Cs4Au3F13 (space group C2) | DFT-PBEsol | magnetization M: 0.00 μB/atom
LiIn2SbO6 (space group R3) | DFT-r2SCAN | mass density: 6.36 g/cm^3 | ΔE vs. competing phases: 51 meV per atom | cohesive energy: 4.41 eV/atom